* ZnIn2Se4 (R3m): r2SCAN+D3(BJ) ΔHf -0.7 eV per atom
* tetragonal SrBe₂PAs (I4mm): HSEsol calculated minimum direct band gap 1.325 eV
* rhombohedral InAlTe₃ (R3c): PET-OMAD-S (machine-learned potential) average volume per atom 29 Å³/atom
* orthorhombic ordered In₀.₅Al₀.₅As₀.₅Sb₀.₅ (P222₁): DFT-LDA (remark: without LO-TO splitting) top zone-centre optical mode 333 cm^-1
* Li5PS (P4/mmm): SCAN ΔHf -1.1 eV per atom
* CoAu2CuSn2 (Immm), -1.5% uniaxial strain along [100]: HSE (remark: not the ground state) magnetization M 0.3 Bohr magnetons per atom
* hexagonal TiNbSiC (P6₃mc): SG4 ΔHf -0.8 eV per atom
* tetragonal Pd₈Ag (I4/mmm): SevenNet-l3i5 (machine-learned potential) average volume per atom 16 Å³/atom
* Pb2Ge3 (R3m): HSE average volume per atom 30 Å³/atom
* tetragonal silver indium telluride (I4̄2m), (110) biaxial strain, ε = -1%: GGA-PBEsol lowest zone-centre optic mode frequency (negative when imaginary) 22.77 cm^-1
* tetragonal TiAuIn₂ (P4/mmm), -2.4% uniaxial strain parallel to [001]: r²SCAN (remark: without LO-TO splitting) top zone-centre optical mode 230 cm^-1
* orthorhombic ordered Sn₀.₁Si₀.₉ (Imm2): r²SCAN average volume per atom 21 Å³/atom